r2SCAN with HSE06 band edges predicts that interstitial Sn in HfSnO4 [Cmmm] (remark: further charges may be stable) has a (+2/0) thermodynamic transition level below the conduction band edge of 0.39 eV.

DFT-r2SCAN predicts that RhTe2 on 3C-SiC(001) has an interfacial energy σ of 1.55 J m-2.

r2SCAN+rVV10 shifted to the HSE06 gap gives tetragonal potassium silver bromide K<sub>4</sub>AgBr<sub>6</sub> [P4/mnc] an index of refraction at 589 nm of 0.80.

DFT-r2SCAN gives La2NiIr [Amm2] a zz component of the Ir electric-field-gradient tensor in its principal axis system of 15.8 ×10²¹ V/m² and an asymmetry parameter of the electric field gradient at Ir of 0.20.

r2SCAN with HSE06 band edges gives a Nb-for-W substitution in beta-La<sub>2</sub>WO<sub>6</sub> [P2<sub>1</sub>2<sub>1</sub>2<sub>1</sub>] (site 4a at 0.05 0.73 0.82, in the growth that favours it most) an E<sub>form</sub> at the VBM (q = 0) of 1.55 eV and an E<sub>form</sub> at the VBM (q = -1) of 2.59 eV.

HSE06 + spin-orbit coupling predicts that hole carriers in hexagonal MoAl<sub>5</sub> intermetallic [P6<sub>3</sub>22] has a S (300 K, doping 1e+20 cm⁻³) of 3 μV K⁻¹.

DFT-r2SCAN gives the 121Sb nuclear gamma resonance (NGR) spectrum of tetragonal MnSbO<sub>4</sub> [I4<sub>1</sub>md] a nuclear quadrupole coupling constant of antimony of 2.14 mm/s, a zz component of the Sb electric-field-gradient tensor in its principal axis system of -4.89 ×10²¹ V/m² and an asymmetry parameter of the electric field gradient at Sb of 0.36.

r2SCAN with HSE06 band edges gives V on Sr's site in BaSr3F8 [Pm-3m] an emission bandwidth at 300 K for hole capture by a center of charge 0 of 0.86 eV.

DFT-r2SCAN predicts that hexagonal Zr<sub>3</sub>Ir<sub>2</sub>PdAl<sub>3</sub> intermetallic [P-62m] has an Ir quadrupolar coupling magnitude of 882 MHz and a maximum iridium nuclear quadrupole resonance (NQR) frequency of 441 MHz.

r2SCAN shifted to the HSE06 gap predicts that tetragonal La-1111 has an ordinary-ray index of refraction at a wavelength of 589 nm of 4.73 and a c-axis refractive index at 589 nm of 3.10.

r2SCAN with HSE06 band edges predicts that the PtBi<sub>2</sub>/Ge(111) metal-semiconductor junction (remark: this method failed its lab check) has a Schottky barrier height for holes of 0.00 eV.

r2SCAN with HSE06 band edges gives a Hf-for-La substitution in monoclinic lanthanum zirconate [C2/m] (in the growth that favours it most) an E<sub>form</sub> (E<sub>F</sub> at midgap) of -0.62 eV.

r2SCAN+rVV10 with HSE06 band edges gives Fm-3m Cs2GeF6(110) on Fd-3m C(110) a barrier height for holes going from Cs<sub>2</sub>GeF<sub>6</sub> to C of -3.47 eV and a barrier height for electrons going from C to Cs<sub>2</sub>GeF<sub>6</sub> of 0.01 eV.

r2SCAN+rVV10 gives the 197Au Mössbauer spectrum of Ag4AuBr5 [R3m] a ΔE<sub>Q</sub>(Au) of 1.30 mm/s, a zz component of the Au electric-field-gradient tensor in its principal axis system of 12.2 ×10²¹ V/m² and an asymmetry parameter of the electric field gradient at Au of 0.00.

DFT-HSE06 gives a Co-for-Si substitution in glassy Si<sub>42.86</sub>N<sub>57.14</sub> (remark: this method missed its lab check in oxides; a learned potential made the glass; only 2 of 6 sites gave a value) a standard deviation of the site distribution of vertical levels for the -2 to -3 transition, referenced to the valence band top of 0.11 eV.

DFT-r2SCAN gives a N–N defect pair (N<sub>O</sub>–N<sub>O</sub>) in rhombohedral lanthanum aluminate a pair binding energy (positive means attraction) for N<sub>O</sub><sup>0</sup> + N<sub>O</sub><sup>+3</sup> → (N<sub>O</sub>–N<sub>O</sub>)<sup>+3</sup> of 3.73 eV, a pair binding energy (positive means attraction) for N<sub>O</sub><sup>0</sup> + N<sub>O</sub><sup>+1</sup> → (N<sub>O</sub>–N<sub>O</sub>)<sup>+1</sup> of 1.86 eV and a pair binding energy (positive means attraction) for N<sub>O</sub><sup>-1</sup> + N<sub>O</sub><sup>-1</sup> → (N<sub>O</sub>–N<sub>O</sub>)<sup>-2</sup> of -0.19 eV.

r2SCAN shifted to the HSE06 gap predicts that orthorhombic thallium iron sulfide Tl<sub>2</sub>Fe<sub>3</sub>S<sub>4</sub> [Ibam] has a computed absorption threshold measured from the band-gap energy of 0.03 eV, a photon energy hν at the 10 per micron onset of direct absorption of 2.48 eV, an optical absorption coefficient for vertical transitions at a wavelength of 589 nm of 8.5 per μm and a theoretical maximum power conversion efficiency of a 0.5 μm thick solar cell from direct absorption of 25.5 %.

r2SCAN+rVV10 predicts that the R3m Sb<sub>2</sub>TeSe<sub>2</sub>(0001)/R3c BaB<sub>2</sub>O<sub>4</sub>(11-20) interface has an interface dipole potential step ΔV of 0.66 eV.

DFT-r2SCAN gives tetragonal lanthanum tantalum platinum silicide La<sub>2</sub>TaPt<sub>3</sub>Si<sub>4</sub> [P-4m2] a zz component of the Ta electric-field-gradient tensor in its principal axis system of 1.22 ×10²¹ V/m² and an asymmetry parameter of the electric field gradient at Ta of 0.00.

r2SCAN + spin-orbit coupling predicts that orthorhombic magnesium manganese boride MgMnB<sub>4</sub> [Pbam] has an orbital moment μ<sub>L</sub> of Mn for spins parallel to the a axis of -0.005 μ_B.

r2SCAN with HSE06 band edges predicts that the Er/InGaP<sub>2</sub>(001) metal-semiconductor junction (remark: this method failed a lab check: a barrier's change between two contacts on one III–V crystal; this method failed a lab check: a barrier's change between two nitrides or other such compounds on Si or Ge; 4f levels left out) has a Schottky barrier height for electrons of 0.42 eV and a Schottky barrier height for holes of 1.32 eV.

DFT-r2SCAN predicts that monoclinic Mg<sub>2</sub>Ag<sub>3</sub>Au<sub>2</sub> intermetallic [C2/m] has a zz component of the Au electric-field-gradient tensor in its principal axis system of 5.74 ×10²¹ V/m² and an asymmetry parameter of the electric field gradient at Au of 0.61.

DFT-r2SCAN gives cubic Ca<sub>3</sub>Al<sub>2</sub>Ge<sub>3</sub>O<sub>12</sub> [Ia-3d] (at 600 K) a 50% quantile of the κ<sub>L</sub>-weighted phonon frequency distribution of 62 1/cm and a 90% quantile of the κ<sub>L</sub>-weighted phonon frequency distribution of 159 1/cm.

r2SCAN with HSE06 band edges predicts that a Ge self-interstitial in pyrochlore indium germanate (in the growth that favours it most) (remark: further charges may be stable) has an E<sub>form</sub> (E<sub>F</sub> at midgap) of 0.17 eV.

DFT-r2SCAN predicts that the 193Ir Mössbauer spectrum of CaInIrO6 [P-31c] has a ΔE<sub>Q</sub>(Ir) of 1.70 mm/s, a zz component of the Ir electric-field-gradient tensor in its principal axis system of 11.0 ×10²¹ V/m² and an asymmetry parameter of the electric field gradient at Ir of 0.00.

DFT-r2SCAN predicts that monoclinic scandium osmium carbide Sc<sub>3</sub>OsC<sub>4</sub> [C2/m] has a zz component of the Os electric-field-gradient tensor in its principal axis system of 39.4 ×10²¹ V/m², an asymmetry parameter of the electric field gradient at Os of 0.24, an Os quadrupolar coupling magnitude of 820 MHz and a maximum osmium nuclear quadrupole resonance (NQR) frequency of 414 MHz.

DFT-r2SCAN predicts that NZP-type CdZr<sub>4</sub>(PO<sub>4</sub>)<sub>6</sub> (at 300 K) has a median mean free path (MFP) of heat-conducting phonons of 4.4 nm.

r2SCAN + spin-orbit coupling gives MnPd5P [P4/mmm] a magneto-crystalline anisotropy energy E<sub>MCA</sub> of -0.061 meV per magnetic atom.

DFT-r2SCAN predicts that tetragonal LiHgPS<sub>4</sub> [I-4] has a root-mean-square displacement of Li along one axis at 0 K of 0.096 Å, a root-mean-square displacement of Hg along one axis at 0 K of 0.048 Å, a root-mean-square displacement of P along one axis at 0 K of 0.049 Å and a root-mean-square displacement of S along one axis at 0 K of 0.060 Å.

r2SCAN+rVV10 gives the 197Au nuclear gamma resonance (NGR) spectrum of monoclinic C<sub>16</sub>H<sub>16</sub>Au<sub>2</sub>Cl<sub>4</sub>CuN<sub>10</sub> [C2/m] a ΔE<sub>Q</sub>(Au) of -5.00 mm/s, a zz component of the Au electric-field-gradient tensor in its principal axis system of -46.1 ×10²¹ V/m² and an asymmetry parameter of the electric field gradient at Au of 0.36.

r2SCAN + spin-orbit coupling gives CaGdAlO4 [I4mm] an orbital moment per Gd atom (M ∥ c) of 0.014 μ_B and a Gd orbital moment for magnetization along [110] of 0.015 μ_B.

r2SCAN + spin-orbit coupling predicts that orthorhombic MnCo<sub>2</sub>Sn<sub>3</sub> intermetallic [Cmmm] has a m<sub>orb</sub>(Mn) for M ∥ [1 −0.24 0] of 0.026 μ_B, a m<sub>orb</sub>(Co) for M ∥ [1 −0.24 0] of 0.071 μ_B and an orbital moment per Mn atom (M ∥ c) of 0.021 μ_B.